Calculated properties

A neutral Ca atom on Ga's site in H-terminated GaN(000-1) (θ_H = 0.75 ML, cell area 1.05 nm²) was studied in r2SCAN+rVV10 (remark: includes a rearrangement of the surface; the polar slab has an unscreened field), where its mean Ca–host nearest-neighbor distance in the fourth atomic layer equals 2.37 angstrom.